Calculated properties

Within HSE06, SnSi₃Ge₃C (Cm) (remark: doubtful: it includes the strain energy of another functional's geometry) is found to have a SnSi₆C–SnGe₆C mixing energy (Cm endmembers as reference) of 30.16 meV/atom. SnSiGe₅C (Cm) was studied in HSE06 (remark: doubtful: it includes the strain energy of another functional's geometry), where its SnSi₆C–SnGe₆C mixing energy (Cm endmembers as reference) equals 15.97 meV/atom.